Calculated properties

(100)-oriented alpha-Nb<sub>2</sub>C surface (space group #62), 10.9 Å film by PBEsol → surface energy 3.45 J/m2